| formula | symmetry | system | theory | result |
|---|---|---|---|---|
| hexagonal Hf4SnAsN2 | P-6m2, no. 187 | - | DFT (r2SCAN) | lattice constant a 3.335 Å; lattice constant c 13.20 Å |
| Ta3W2Mo2P7 | P3m1 | - | DFT (r2SCAN) | lattice constant a 3.268 Å; lattice constant c 22.70 Å |
| Hf2Pt3Pd | - | (110) film, about 7 Å thick | DFT (PBEsol) | lattice constant a 4.829 Å; lattice constant b 8.628 Å; mean distance to the nearest neighbour 2.702 Å; height between the outermost atoms 4.691 Å |
| orthorhombic Ru5Si3 | Pbam, no. 55 | Sn-for-Ru substitution (Sn_Ru) (next to 8 Ru and 6 Si), substituted fraction x = 1/20 | DFT (r2SCAN) | lattice constant a 5.351 Å; lattice constant b 9.828 Å; lattice constant c 4.023 Å; mean distance from the doped site to its 14 nearest neighbours 2.808 Å; change in volume per atom 2.485 % |
| rhombohedral LaCrO3 | - | Sn-for-Cr substitution (Sn_Cr), substituted fraction x = 1/8 | DFT (r2SCAN) | lattice constant a 5.584 Å; lattice constant c 13.41 Å; mean distance from the doped site to its 6 nearest neighbours 2.046 Å; change in volume per atom 2.763 % |
| orthorhombic Pt2CuAl | Pmmm, no. 47 | Li-for-Cu substitution (Li_Cu), substituted fraction x = 1/8 | DFT (r2SCAN) | lattice constant a 2.840 Å; lattice constant b 3.421 Å; lattice constant c 5.645 Å; mean distance from the doped site to its 12 nearest neighbours 2.698 Å; change in volume per atom -0.231 % |
| tetragonal Cr8Ru | I4/mmm, no. 139 | - | DFT (PBEsol) | lattice constant a 8.526 Å; lattice constant c 2.838 Å; density 8.325 g/cm³; mean distance to the nearest neighbour 2.408 Å; shortest distance between two atoms 2.343 Å |
| orthorhombic Sr2CaO3 | Fddd, no. 70 | Sc-for-Ca substitution (Sc_Ca), substituted fraction x = 1/4 | DFT (r2SCAN) | lattice constant a 7.087 Å; lattice constant b 10.03 Å; lattice constant c 21.23 Å; mean distance from the doped site to its 6 nearest neighbours 2.258 Å; change in volume per atom -2.575 % |
| CaMgS2 | Cmcm | - | hybrid DFT (HSE06) | lattice constant a 4.074 Å; lattice constant b 15.86 Å; lattice constant c 5.521 Å; density 2.393 g/cm³; mean distance to the nearest neighbour 2.525 Å; shortest distance between two atoms 2.410 Å |
| Zr5RhZn4 | P4/mmm | - | DFT (r2SCAN) | lattice constant a 3.333 Å; lattice constant c 16.39 Å |
| cubic Mg7Sc | Fm-3m, no. 225 | - | DFT (r2SCAN) | lattice constant a 9.036 Å |
| rhombohedral MgInAsSe | R3m, no. 160 | - | hybrid DFT (HSE06) | lattice constant a 4.271 Å; lattice constant c 20.98 Å; density 4.404 g/cm³; mean distance to the nearest neighbour 2.608 Å; mean distance from Mg to its 4 nearest neighbours 2.607 Å |